According to RPBE, an isolated Cu adatom on C2/m-phase CuAl(110) with Al surface termination (ideal bulk cut, most stable termination, unit cell with β = 125°) (remark: not checked against measurements; its lowest form is Cu on Al's site plus Al adatom; this ideal face wouldn't be stable in equilibrium) has an effective formation energy (against the bulk, stoichiometric crystal at 300 °C) of 0.24 eV.

At the PBEsol level, interstitial Al in Al5Mo (R-3c) (remark: not checked against measurements) shows an effective formation energy (stoichiometric crystal at 300 °C) of 4.49 eV.

According to PBEsol, the point defect V_Zr in Zr₃Al (Pm3̄m) (remark: the same calculation in r2SCAN missed its lab check on diffusion in compounds) has an effective formation energy (stoichiometric crystal at 300 °C) of 2.16 eV.

According to r2SCAN, the Al adatom on a CsCl-type RhAl(211) surface terminated by both Al and Rh atoms (surface reconstruction not considered) (remark: not checked against measurements; this ideal face wouldn't be stable in equilibrium) has an effective formation energy (against the bulk, stoichiometric crystal at 300 °C) of 0.12 eV.

At the RPBE level, V_Pt–V_Al complex in Pt₂Al₃ (P3̄m1) (remark: the same calculation in r2SCAN missed its lab check on diffusion in compounds) shows an effective formation energy (stoichiometric crystal at 300 °C) of 2.46 eV.

According to r2SCAN, the point defect Zrᵢ in Zr₂Si (I4/mcm) (remark: not checked against measurements) has an effective formation energy (stoichiometric crystal at 300 °C) of 6.29 eV.

At the RPBE level, the Lu adatom on Al/Lu-terminated L12 Al3Lu(111) (ideal cut) (remark: not checked against measurements; this ideal face wouldn't be stable in equilibrium) shows an effective formation energy (against the bulk, stoichiometric crystal at 300 °C) of 1.20 eV.

According to RPBE, Si_ad on Si-terminated Ta₂Si(211) (CuAl₂ type) (topmost atoms moved to the most favorable positions found, as-cut periodicity retained) (remark: not checked against measurements; this form of the face wouldn't be stable in equilibrium) has an effective formation energy (against the bulk, stoichiometric crystal at 300 °C) of -0.22 eV.

According to RPBE, a single Si vacancy at the Si-terminated (010) surface of C49 TiSi₂ (bulk-truncated surface, most stable termination) (remark: not checked against measurements; this ideal face wouldn't be stable in equilibrium) has an effective formation energy (against the bulk, stoichiometric crystal at 300 °C) of 0.32 eV.

At the PBEsol level, the Hf vacancy on Hf/Si-terminated CuAl2-type Hf2Si(101) (ideal cut, lowest-energy termination) (remark: not checked against measurements; this ideal face wouldn't be stable in equilibrium) shows an effective formation energy (against the bulk, stoichiometric crystal at 300 °C) of 0.70 eV.

At the PBEsol level, the point defect V_Pd in Pd₂Al₃ (P3̄m1) (remark: the same calculation in r2SCAN missed its lab check on diffusion in compounds) shows an effective formation energy (stoichiometric crystal at 300 °C) of 0.97 eV.

According to PBEsol, Os vacancy in OsSi (Pm-3m) (remark: the same calculation in r2SCAN missed its lab check on diffusion in compounds) has an effective formation energy (stoichiometric crystal at 300 °C) of 1.19 eV.

According to r2SCAN, Hf_Si-V_Si pair in HfSi (Pnma) (remark: this method missed its lab check on diffusion in compounds; uses lower magnetic states in which it wasn't relaxed) has an effective formation energy (stoichiometric crystal at 300 °C) of 6.10 eV.

According to PBEsol, the point defect V_Al in Al₃Hf (I4/mmm) (Strukturbericht D0_22) (remark: the same calculation in r2SCAN missed its lab check on diffusion in compounds) has an effective formation energy (stoichiometric crystal at 300 °C) of 2.24 eV.

At the r2SCAN level, the point defect V_Al in Al₈Mo₃ (C2/m) (lattice parameter β = 101 deg) (remark: this method missed its lab check on diffusion in compounds) shows an effective formation energy (stoichiometric crystal at 300 °C) of 2.13 eV.

According to PBEsol, the Al adatom on Al/Y-terminated C15 Al2Y(111) (ideal cut, lowest-energy termination) (remark: not checked against measurements; this ideal face wouldn't be stable in equilibrium) has an effective formation energy (against the bulk, stoichiometric crystal at 300 °C) of 1.10 eV.

At the RPBE level, the vacancy formed by removing one surface Al atom from Al-terminated P6/mmm Zr₄Al₃(0001) (bulk-truncated surface, most stable termination) (remark: not checked against measurements) shows an effective formation energy (against the bulk, stoichiometric crystal at 300 °C) of 1.12 eV.

At the RPBE level, Si_Ni-V_Ni pair in Ni₂Si (Pnma) (remark: the same calculation in r2SCAN missed its lab check on diffusion in compounds) shows an effective formation energy (stoichiometric crystal at 300 °C) of 2.80 eV.

According to PBEsol, the Sc adatom on Sc/Si-terminated CrB-type ScSi(001) (ideal cut) (remark: not checked against measurements; uses lower magnetic states in which it wasn't relaxed) has an effective formation energy (against the bulk, stoichiometric crystal at 300 °C) of 1.40 eV.

According to RPBE, the Rh adatom on Rh-terminated Pnma Rh2Si(100) (bulk-truncated surface, most stable termination) (remark: not checked against measurements) has an effective formation energy (against the bulk, stoichiometric crystal at 300 °C) of 0.42 eV.

At the PBEsol level, a native vanadium interstitial in VSi₂ (P6₂22) (remark: not checked against measurements) shows an effective formation energy (stoichiometric crystal at 300 °C) of 5.59 eV.

According to r2SCAN, the Cu adatom on Al-terminated D513 Cu2Al3(0001) (surface reconstruction not considered) (remark: not checked against measurements; another, rearranged cut of this plane is lower; this ideal face wouldn't be stable in equilibrium) has an effective formation energy (against the bulk, stoichiometric crystal at 300 °C) of 0.13 eV.

According to RPBE, Ni on Si's site paired with one Si vacancy in NiSi (Pnma) (remark: the same calculation in r2SCAN missed its lab check on diffusion in compounds; its lowest form is Ni vacancy plus 2 × Ni on Si's site) has an effective formation energy (stoichiometric crystal at 300 °C) of 2.91 eV.

At the PBEsol level, V_Ir–V_Al complex in IrAl (Pm3̄m) (remark: the same calculation in r2SCAN missed its lab check on diffusion in compounds; pairs of vacancies form at almost no cost in this crystal) shows an effective formation energy (stoichiometric crystal at 300 °C) of 0.65 eV.